Crystal	Case	Method	Remark	+1/0 trap level above the valence band edge of 4H-SiC [eV]	0/-1 trap level above the valence band edge of 4H-SiC [eV]
C dangling bond (backed by three Si, a C adatom on the hollow site) near the interface of SiO2 on the polar faces of 4H-SiC (model 4)	d = 0.4 Å into a-SiO2 from interface 1, 4H-SiC(0001) Si face / a-SiO2	HISS	one site in one model; the same calculation in HSE06 missed its lab check	0.30	2.54